Compound	Space group	System	Functional	Remark	Result	measured
RuCo2Ga	Fm-3m	-	WC	-	calculated electronic band gap 0.00 eV	-
CuGa2AsS2	I-4m2	-	WC	-	volume per atom 20.1 Å³ per atom	-
BaSi6N8O	Imm2	-	DFT-r2SCAN	-	volume per atom 11.9 Å³ per atom	-
BeCdSn2Sb4	I-42m	-	MACE-MPA-0 (machine-learned potential)	-	volume per atom 31.7 Å³ per atom	-
antiperovskite tetramanganese nitride	Pm-3m	+1% uniaxial strain parallel to [001]	DFT (LDA)	-	N(E) within ~0.2 eV of E_F 1.404 states/eV per atom; spin polarisation in the vicinity of the Fermi level 15.17 %; highest spin moment of any atom 3.140 Bohr magnetons	unstrained Mn4N (Pm-3m): ordered moment 3.8 μB (for Mn, 1a site)
CsRhTe2	R-3m	-	PET-OMat-S (machine-learned potential)	-	bulk modulus B 41 GPa	-
SrBiAsO6	P312	+1.2% (0001) biaxial strain	DFT-PBEsol	-	E(ε) − E(0) 3.378 meV per atom; average in-plane normal stress (+ tensile, − compressive) 3.145 GPa	-
CaMnSn	P4/nmm	-	optPBE-vdW	-	enthalpy of formation -0.34 eV per atom	-
In3PTe2	I4/mmm	-	DFT-r2SCAN	doubtful: it relaxed to a cell whose proportions differ from the given one's by over 8%; without LO-TO splitting	highest phonon wavenumber at q = 0 (without LO–TO splitting) 294 cm-1	-
PdAuIn2	P4/mmm	-	PET-OMat-S (machine-learned potential)	-	minimum optical phonon frequency ω_min at the Γ point (imaginary modes negative) 46.01 cm-1	-
Cs2Au2Se3S	Amm2	-	PET-OMat-S (machine-learned potential)	-	minimum optical phonon frequency ω_min at the Γ point (imaginary modes negative) 17.39 cm-1	-
Pb3SnS4	R-3m	lattice fixed to that of Pb3SnSe4	DFT-r2SCAN	-	⟨d_NN⟩ 3.062 Å; mean S-site bond distance (CN = 6) 3.070 Å	-
YRhTe	F-43m	lattice fixed to that of ScRhTe	SCAN	-	calculated E_g^dir 0.964 eV	-
In7P4Sb3	R3m	-	PBEsol+D3	doubtful: it includes the strain energy of another functional's geometry	enthalpy of formation -0.09 eV per atom	-
WTi3	Cmmm	-	PBEsol+DMFT	-	calculated electronic band gap 0.00 eV	-
GeSi2	P-3m1	+1.5% (0001) biaxial strain	GFN1-xTB (tight binding)	-	E(ε) − E(0) 5.122 meV per atom; average in-plane normal stress (+ tensile, − compressive) 2.330 GPa	-